According to PBEsol, the densely packed step exposing a triangular microfacet (step B) on the (111) facet of CoSi2 (cobalt disilicide) (CaF₂ structure, non-reconstructed, from vicinal (331) with monolayer steps separated by 7.6 Å terraces, complete Si–Co–Si sandwich on top, step-edge termination with the third lowest PBEsol energy midway between the Si-rich and Co-rich limits, fewest neighbors on Co (4), 1 fewer Si per edge repeat than bulk and terraces account for) (remark: such dipoles came out smaller than the few measured ones) has a step-induced dipole moment μ per edge repeat (μ > 0 lowers the work function) of 0.398 D.

According to LDA on rescaled PBEsol geometries, the ledge along [001] on the (110)-oriented surface of RuAl (ruthenium monoaluminide) (Pm-3m, No. 221) (one-layer step without reconstruction, taken from a (210) vicinal with 6.3 Å terraces, most stable PBEsol edge at the centre of the chemical potential window, lowest coordination at Al (CN 8), 0.5 more Al per period along the step than bulk and terraces account for) (remark: such dipoles came out smaller than the few measured ones) has a step-induced dipole moment μ per edge repeat (μ > 0 lowers the work function) of 0.246 D.

At the r²SCAN+rVV10 on rescaled PBEsol geometries level, the A-type step on the (111) surface of Ir (iridium) (Fm-3m, No. 225) (one atomic layer in height, derived from (112) without reconstruction, steps separated by terraces of width 6.3 Å) (remark: such dipoles came out smaller than the few measured ones) shows a step-induced dipole moment μ per edge repeat (μ > 0 lowers the work function) of 0.119 D.

According to r²SCAN+rVV10 on rescaled PBEsol geometries, the ledge along [001] on the (110)-oriented surface of W (wolfram) (Im-3m, No. 229) (one atomic layer in height, derived from (320) without reconstruction, steps separated by terraces of width 11.2 Å) (remark: such dipoles came out smaller than the few measured ones) has a step-induced dipole moment μ per edge repeat (μ > 0 lowers the work function) of 0.331 D.

According to PBEsol, the densely packed step exposing a triangular microfacet (step B) on the (111) facet of NiSi2 (nickel disilicide) (fluorite structure, unreconstructed, terrace ending in a whole Si-Ni-Si layer, one layer high, from the vicinal (221) surface with terraces 11.0 Å wide, third lowest-energy edge termination in PBEsol at midway chemical potentials, whose least coordinated atom is Si with 4 neighbours, with 1 more Si atom per period than the crystal and its terraces would have) (remark: such dipoles came out smaller than the few measured ones) has a step-induced dipole moment μ per edge repeat (μ > 0 lowers the work function) of -0.343 D.

At the r²SCAN+rVV10 on rescaled PBEsol geometries level, the ledge along [010] on the (100)-oriented surface of Mo (molybdenum) (Im-3m, No. 229) (one atomic layer in height, derived from (301) without reconstruction, steps separated by terraces of width 4.7 Å) (remark: such dipoles came out smaller than the few measured ones) shows a step-induced dipole moment μ per edge repeat (μ > 0 lowers the work function) of -0.017 D.

According to RPBE on rescaled PBEsol geometries, the step along [011] on the Al-terminated (100) surface of NiAl (nickel monoaluminide) (Pm-3m, No. 221) (unreconstructed, one layer high, from the vicinal (3 -1 1) surface with terraces 6.1 Å wide, second lowest-energy edge termination in PBEsol at midway chemical potentials, whose least coordinated atom is Al with 6 neighbours, stoichiometric) (remark: rough, as it depends on the slab's thickness; such dipoles came out smaller than the few measured ones) has a step-induced dipole moment μ per edge repeat (μ > 0 lowers the work function) of 0.009 D.

At the PBEsol level, the densely packed step exposing a triangular microfacet (step B) on the (111) facet of Rh (metallic rhodium) (Fm-3m, No. 225) (one atomic layer in height, derived from (775) without reconstruction, steps separated by terraces of width 14.6 Å) (remark: such dipoles came out smaller than the few measured ones) shows a step-induced dipole moment μ per edge repeat (μ > 0 lowers the work function) of 0.193 D.

According to RPBE on rescaled PBEsol geometries, the open step edge parallel to [11-2] between (111) terraces of Cu (copper) (Fm-3m, No. 225) (one atomic layer in height, derived from (132) without reconstruction, steps separated by terraces of width 5.0 Å) (remark: such dipoles came out smaller than the few measured ones) has a step-induced dipole moment μ per edge repeat (μ > 0 lowers the work function) of 0.233 D.

At the PBEsol level, the close-packed B-type step (triangular microfacet) on the N-terminated (111) surface of TiN (titanium(III) nitride) (Fm-3m, No. 225) (unreconstructed monolayer-high step on vicinal (221) with 8.6 Å wide terraces, second most favorable edge termination in PBEsol at the midpoint of the chemical potential range, 2-fold N as its least coordinated atom, 0.33 extra N atoms per step repeat over bulk plus terraces) (remark: such dipoles came out smaller than the few measured ones) shows a step-induced dipole moment μ per edge repeat (μ > 0 lowers the work function) of -0.177 D.

According to LDA on rescaled PBEsol geometries, the A step (close-packed, with a square microfacet) on the (111) surface of Al (Fm-3m) (unreconstructed, one layer high, from the vicinal (335) surface with terraces 9.0 Å wide) (remark: such dipoles came out smaller than the few measured ones) has a step-induced dipole moment μ per edge repeat (μ > 0 lowers the work function) of -0.062 D.

According to LDA on rescaled PBEsol geometries, the close-packed ledges of alternating A and B character on the (0001) surface plane of Ti (titanium) (P6_3/mmc, No. 194) (average of the two alternating single-layer steps on the unreconstructed stepped (01-19) surface with 11.3 Å wide terraces) (remark: such dipoles came out smaller than the few measured ones) has a step-induced dipole moment μ per edge repeat (μ > 0 lowers the work function) of 0.361 D.

At the LDA on rescaled PBEsol geometries level, the ledge along [001] on the (110)-oriented surface of Ta (elemental tantalum) (Im-3m, No. 229) (one atomic layer in height, derived from (210) without reconstruction, steps separated by terraces of width 7.0 Å) (remark: such dipoles came out smaller than the few measured ones) shows a step-induced dipole moment μ per edge repeat (μ > 0 lowers the work function) of 0.404 D.

At the LDA on rescaled PBEsol geometries level, the close-packed steps (A and B in turn) on the (0001) surface of Co (P63/mmc) (unreconstructed, one layer high, from the vicinal (01-16) surface with terraces 6.4 Å wide, mean of two alternating steps) (remark: such dipoles came out smaller than the few measured ones) shows a step-induced dipole moment μ per edge repeat (μ > 0 lowers the work function) of 0.175 D.

According to LDA on rescaled PBEsol geometries, the densely packed step exposing a triangular microfacet (step B) on the (111) facet of Pt (platinum) (Fm-3m, No. 225) (one atomic layer in height, derived from (775) without reconstruction, steps separated by terraces of width 15.2 Å) (remark: such dipoles came out smaller than the few measured ones) has a step-induced dipole moment μ per edge repeat (μ > 0 lowers the work function) of 0.171 D.

According to PBEsol, the step along [1-10] on the (110) surface of MoSi2 (C11b structure, unreconstructed, one layer high, from the vicinal (1 1 -1) surface with terraces 7.8 Å wide, second lowest-energy edge termination in PBEsol at midway chemical potentials, whose least coordinated atom is Si with 5 neighbours, stoichiometric) (remark: such dipoles came out smaller than the few measured ones) has a step-induced dipole moment μ per edge repeat (μ > 0 lowers the work function) of -0.259 D.